Computed values

formula & case & functional & remark & result \\
\hline
Si0.5Ge0.5(100)-(2×1), with one H on each dimer atom & reaction MoO2Cl2 → MoO2Cl* + Cl* (opening one of the surface's Si-Ge bonds), 1.22 nm² cell & r2SCAN+rVV10 & this method missed its lab check on barriers; one random arrangement of the alloy & activation barrier (from the adsorbed state) 1.57 eV; transition-state energy (relative to the separated reactants) 1.11 eV \\
amorphous Al$_2$O$_3$ film surface with an areal OH density of 7.2/nm² & reaction O-H* + GaCl3 → O-GaCl2* + HCl at a full inhibitor layer of aniline (bound by aniline + OH* → C6H6N* + H2O; 4.5 per nm²), less one molecule per cell,, supercell area of 1.11 nm² & r2SCAN+rVV10 & one patch of a glass that a learned potential made; the slab has a lower form & reacting H-Cl distance at the transition state 1.43 Å; reacting Ga-O distance at the transition state 2.06 Å; reacting O-H distance at the transition state 1.47 Å; reacting Ga-Cl distance at the transition state 3.45 Å \\
bare TiN(100) & WOCl4 adsorbed on a full inhibitor layer of aniline (bound by aniline → C6H6N* + ½ H2; 4.5 per nm²), less one molecule per cell,, 1.78 nm² cell & r2SCAN+rVV10 & not checked against measurements & molecular adsorption energy (negative if bound) -3.56 eV \\
Mo (110), bare & reaction Mo(CO)6 → Mo(CO)5* + CO* at a full inhibitor layer of (dimethylamino)dimethyl(octyl)silane (bound by SiMe2(nOct)(NMe2) → SiC12H28N* + ½ H2; 2.6 per nm²), surface cell area 1.54 nm², p = 10 Pa & transition-state theory on r2SCAN+rVV10 & not checked against measurements; from a constrained structure, not a true saddle; other bonds change too; the final products' energy is unknown; the inhibitors move aside, over an unknown barrier; the top may be a constrained point on the way into the layer; with estimated vibrations & log10 of the net rate per site in s⁻¹, ignoring competing reactions (150 °C) -32.9; log10 of the net rate per site in s⁻¹, ignoring competing reactions (250 °C) -27.3; log10 of the net rate per site in s⁻¹, ignoring competing reactions (350 °C) -23.4 \\
W (110), bare & reaction MoO2Cl2 → MoO2Cl* + Cl* at a full inhibitor layer of aniline (bound by aniline → C6H6N* + ½ H2; 2.7 per nm²), less one molecule per cell,, supercell area of 1.48 nm² & r2SCAN+rVV10 & - & Bader charge of the reacting Mo atom at the transition state 1.29 e; Bader charge of the reacting Cl atom at the transition state -0.65 e \\
wurtzite CoO(0001) with 5.7 bridging OH per nm² (a model of native cobalt oxide) & reaction O-H* + MoO2Cl2 → O-MoO2Cl* + HCl at a full inhibitor layer of butylphosphonic acid (bound by BuPO3H2 → PC4H10O3* + H*; 2.8 per nm²), surface cell area 1.40 nm², p = 10 Pa & transition-state theory on optB88-vdW//r2SCAN+rVV10 & not checked against measurements; an unconfirmed saddle; its electronic state is in doubt; other bonds change too; this method nearly closes the oxide's gap; with estimated vibrations & log10 of the net rate per site in s⁻¹, ignoring competing reactions (250 °C) 2.6; log10 of the net rate per site in s⁻¹, ignoring competing reactions (400 °C) 1.6; log10 of the net rate per site in s⁻¹, ignoring competing reactions (550 °C) 1.0 \\
amorphous SiO$_2$ with a methylated surface, used as a model of SiOCH, having 2.8 Si-CH$_3$ and 1.4 OH per square nanometer & reaction [C2H3O2]* + Ru(acac)2(CO)2 → [C2H3O2]Ru(acac)2(CO)* + CO (Ru(acac)2(CO)2 = bis(acetylacetonato)dicarbonylruthenium) at a full inhibitor layer of acetic acid (bound by AcOH + OH* → C2H3O2* + H2O; 0.7 per nm²), supercell area of 1.45 nm² & rev-vdW-DF2//r2SCAN+rVV10 & not checked against measurements; one patch of a glass that a learned potential made; the slab may have a lower form & transition-state energy (relative to the separated reactants) 2.05 eV; reaction energy (from the separated reactants to the adsorbed products) 0.91 eV; reaction energy (from the separated reactants to the separated products) 1.10 eV \\
(0001)-oriented hexagonal La$_2$O$_3$ with a hydroxyl-terminated surface carrying 10.0 OH sites per nm² & reaction Ru(dmbd)(CO)3 → RuC9H10O3* (in which the surface's O-H bond parts; Ru(dmbd)(CO)3 = tricarbonyl(2,3-dimethylbutadiene)ruthenium), supercell area of 1.20 nm² & optB88-vdW//r2SCAN+rVV10 & r2SCAN+rVV10 missed its lab check on barriers; the slab has a lower form; the surface has many forms, and lower ones may exist & activation barrier (from the adsorbed state) 0.58 eV; transition-state energy (relative to the separated reactants) -0.32 eV \\
Co (0001), bare & reaction Si(nPr)(OMe)3 → C6H15O3Si* + H* (by C-H scission; Si(nPr)(OMe)3 = trimethoxy(propyl)silane), supercell area of 1.47 nm² & r2SCAN+rVV10 & - & C-H distance at the transition state (a bond that the reaction breaks) 1.62 Å; lower bound on the transition state's imaginary frequency 749 cm-1; zero-point correction to the transition-state energy (relative to the separated reactants) -0.16 eV \\
clean C54-TiSi$_2$(001) & MoO2Cl2 adsorbed on a full inhibitor layer of bis(dimethylamino)dimethylsilane (bound by SiMe2(NMe2)2 → SiC4H12N* + C2H6N*; 1.3 per nm²), less one molecule per cell,, surface cell area 1.57 nm², p = 10 Pa & transition-state theory on r2SCAN+rVV10 & not checked against measurements; the slab has a lower form; with estimated vibrations & log10 of the equilibrium fractional coverage by the intact molecule, ignoring reactions (400 °C) 0.0 \\
chlorinated monoclinic HfO2(-111), with 2.3 terminal Cl and 6.9 bridging Cl per nm² & reaction Cl* + MoO2Cl2 → MoO2Cl3* (bound by one of its O in the place of that Cl), 1.31 nm² cell, gas at 10 Pa & transition-state theory on rev-vdW-DF2//r2SCAN+rVV10 & this method missed its lab check on sticking probabilities; includes the strain of a crowded layer; the product can fall back, so it assumes a further step that takes 1 s & log10 of the net rate per site in s⁻¹, ignoring competing reactions (150 °C) -10.4; log10 of the net rate per site in s⁻¹, ignoring competing reactions (250 °C) -11.0; log10 of the net rate per site in s⁻¹, ignoring competing reactions (350 °C) -11.3; log10 of the net rate per site in s⁻¹, ignoring competing reactions (450 °C) -11.6 \\
H–Si(110) (every top-layer Si singly H-terminated) & reaction Si-H* + Si3H8 → Si-SiH2(SiH3)* + SiH4, surface cell area 1.25 nm², p = 10 Pa & transition-state theory on HSE06-D3(BJ)//r2SCAN+rVV10 & r2SCAN+rVV10 missed its lab check on sticking probabilities; with estimated vibrations & log10 of the rate constant of the reaction from the adsorbed state in s⁻¹ (250 °C) -10.8 \\
bare Ru(0001) & reaction Ru(tmm)(CO)3 → Ru(tmm)(CO)2* + CO* (Ru(tmm)(CO)3 = tricarbonyl(trimethylenemethane)ruthenium) at a full inhibitor layer of (3-aminopropyl)triethoxysilane (bound by APTES → SiC9H22NO3* + ½ H2; 1.3 per nm²), less one molecule per cell,, 1.57 nm² cell, gas at 10 Pa & transition-state theory on optB88-vdW//r2SCAN+rVV10 & not checked against measurements; from a constrained structure, not a true saddle; with estimated vibrations & log10 of the net rate per site in s⁻¹, ignoring competing reactions (150 °C) 4.2; log10 of the net rate per site in s⁻¹, ignoring competing reactions (250 °C) 4.2; log10 of the net rate per site in s⁻¹, ignoring competing reactions (350 °C) 4.1 \\
bare WC(0001) with W termination & reaction MoO2Cl2 → MoO2Cl* + Cl* at a full inhibitor layer of (dimethylamino)trimethylsilane (bound by SiMe3(NMe2) → SiC4H12N* + CH3*; 1.1 per nm²), supercell area of 0.88 nm² & optB88-vdW//r2SCAN+rVV10 & not checked against measurements & reaction energy (from the separated reactants to the adsorbed products) -4.40 eV \\
Pt (111), bare & reaction C5H4N* + H2 → pyridine + H* at a full inhibitor layer of pyridine (bound by pyridine → C5H4N* + ½ H2; 4.2 per nm²), surface cell area 1.67 nm², p = 10 Pa & transition-state theory on rev-vdW-DF2//r2SCAN+rVV10 & r2SCAN+rVV10 missed its lab check on layers' densities and losses & Arrhenius activation energy of the reaction from the adsorbed state (250 °C) 0.43 eV; log10 of the rate constant of the reaction from the adsorbed state in s⁻¹ (250 °C) 6.8; log10 of the reverse rate constant in s⁻¹ (250 °C) 7.1; Arrhenius activation energy of desorption of the gaseous product (250 °C) 0.82 eV; log10 of the rate constant of desorption of the gaseous product in s⁻¹ (250 °C) 9.3; log10 of the reaction probability per collision (250 °C) -6.3 \\
bare Cu(110) & HfCl4 adsorbed on a full inhibitor layer of aniline (bound by aniline → C6H6N* + ½ H2; 3.7 per nm²), 1.08 nm² cell & transition-state theory on rev-vdW-DF2//r2SCAN+rVV10 & not checked against measurements; with estimated vibrations & log10 of the rate constant of molecular desorption in s⁻¹ (150 °C) 12.3 \\
hydroxylated rutile SnO$_2$(110), with 4.7 terminal OH and 4.7 bridging OH per nm² & tetrakis(dimethylamido)hafnium adsorbed on a full inhibitor layer of (dimethylamino)trimethylsilane (bound by SiMe3(NMe2) + H* → SiC3H9* + C2H7N; 2.3 per nm²), surface cell area 1.29 nm², p = 10 Pa & transition-state theory on r2SCAN+rVV10 & not checked against measurements; sensitive to the slab's thickness; with estimated vibrations & log10 of the equilibrium fractional coverage by the intact molecule, ignoring reactions (250 °C) -10.4 \\
model native oxide of Cu: Cu$_2$O(100), bridging OH coverage 5.6 per nm² & reaction O-H* + HfCl4 → O-HfCl3* + HCl at a full inhibitor layer of bis(dimethylamino)dimethylsilane (bound by SiMe2(NMe2)2 + H* → SiC4H12N* + C2H7N; 1.4 per nm²), less one molecule per cell,, supercell area of 1.43 nm² & optB88-vdW//r2SCAN+rVV10 & not checked against measurements; from a constrained structure, not a true saddle; the true top may be higher & transition-state energy (relative to the separated reactants) -1.02 eV; activation barrier (from the adsorbed state) 0.65 eV; shift of the transition-state energy by the inhibitor (inhibited less uninhibited surface, each at its best site) -0.34 eV \\
amorphous MoO$_3$ with 4.1 OH/nm² (native-oxide model for Mo) after O-H* + MoF$_6$ → O-MoF$_5$* + HF & reaction MoF5* + H2 → MoHF4* + HF, supercell area of 1.46 nm² & ωB97M-V//r2SCAN+rVV10 & not checked against measurements; one patch of a glass that a learned potential made; the precursor's own reaction is doubtful & reaction energy (from the separated reactants to the separated products) 0.88 eV \\
amorphous Si$_3$N$_4$ with 4.3×10¹⁴ cm⁻² NH$_2$ and 4.3×10¹⁴ cm⁻² NH & reaction [C2H3O2]* + MoCp2H2 → H* + [C2H3O2]MoH(C5H5)2 (MoCp2H2 = bis(cyclopentadienyl)dihydridomolybdenum) at a full inhibitor layer of acetic acid (bound by AcOH + NH2* → C2H3O2* + NH3; 4.3 per nm²), supercell area of 1.16 nm² & optB88-vdW//r2SCAN+rVV10 & not checked against measurements; its edge-sharing tetrahedra may be unusually reactive; one patch of a glass that a learned potential made; the slab has a lower form & transition-state energy (relative to the separated reactants) 2.12 eV; activation barrier (from the adsorbed state) 3.16 eV; reaction energy (from the separated reactants to the adsorbed products) 0.44 eV; reaction energy (from the separated reactants to the separated products) 1.27 eV \\
a-WO$_3$ surface (4.1 OH nm⁻²) representing the native oxide of tungsten & reaction O-[C6H11]* + MoCl5 → O-MoCl4* + [C6H11]Cl at a full inhibitor layer of 3-hexyne (bound by hexyne + H* → C6H11*; 2.7 per nm²), less one molecule per cell,, supercell area of 1.46 nm² & r2SCAN+rVV10 & not checked against measurements; may be too low, as electrons probably enter the slab's coarsely sampled conduction band; one patch of a glass that a learned potential made; other bonds change too & reaction energy (from the separated reactants to the adsorbed products) -0.31 eV; reaction energy (from the separated reactants to the separated products) -0.24 eV \\
bare NiAl(110) surface & bis(ethylcyclopentadienyl)ruthenium adsorbed on a full inhibitor layer of butanethiol (bound by BuSH → C4H9S* + ½ H2; 6.5 per nm²), less one molecule per cell,, surface cell area 0.92 nm², p = 10 Pa & transition-state theory on r2SCAN+rVV10 & not checked against measurements; the reference layer relaxed to a lower form; with estimated vibrations & log10 of the equilibrium fractional coverage by the intact molecule, ignoring reactions (250 °C) -7.9 \\
disordered RuO$_2$ on Ru(0001) with an OH density of 3.8 nm⁻² (ruthenium native-oxide model) & reaction [C4H9S]* + Hf(NMe2)4 → NMe2* + [C4H9S]Hf(NMe2)3 (Hf(NMe2)4 = tetrakis(dimethylamido)hafnium) at a full inhibitor layer of butanethiol (bound by BuSH + OH* → C4H9S* + H2O; 3.8 per nm²), less one molecule per cell,, surface cell area 1.57 nm², p = 10 Pa & transition-state theory on rev-vdW-DF2//r2SCAN+rVV10 & not checked against measurements; from a constrained structure, not a true saddle; its electronic state is in doubt; one patch of a glass that a learned potential made; the reference layer relaxed to a lower form; the true top may be higher; with estimated vibrations & log10 of the reaction probability per collision (250 °C) -10.1 \\
hydroxylated wurtzite ZnO(0001), with 5.6 bridging OH per nm² & tricarbonyl(trimethylenemethane)ruthenium adsorbed on a full inhibitor layer of (dimethylamino)trimethylsilane (bound by SiMe3(NMe2) + H* → SiC3H9* + C2H7N; 2.8 per nm²), less one molecule per cell,, 1.44 nm² cell, gas at 10 Pa & transition-state theory on rev-vdW-DF2//r2SCAN+rVV10 & not checked against measurements; the polar slab has an unscreened field; with estimated vibrations & log10 of the equilibrium fractional coverage by the intact molecule, ignoring reactions (250 °C) -8.1 \\
Rh (111), bare & reaction Hf(NMe2)4 → C8H23HfN4* + H* (by C-H scission; Hf(NMe2)4 = tetrakis(dimethylamido)hafnium) at a full inhibitor layer of butanethiol (bound by BuSH → C4H9S* + ½ H2; 7.0 per nm²), less one molecule per cell,, surface cell area 0.99 nm², p = 10 Pa & transition-state theory on rev-vdW-DF2//r2SCAN+rVV10 & not checked against measurements; a surface atom is drawn up, over an unknown barrier; from a constrained structure, not a true saddle; its electronic state is in doubt; r2SCAN+rVV10's magnetism here may be an artefact; the final products' energy is unknown; the reference layer relaxed to a lower form; with estimated vibrations & log10 of the net rate per site in s⁻¹, ignoring competing reactions (150 °C) -51.5; log10 of the net rate per site in s⁻¹, ignoring competing reactions (250 °C) -43.0; log10 of the net rate per site in s⁻¹, ignoring competing reactions (350 °C) -37.1 \\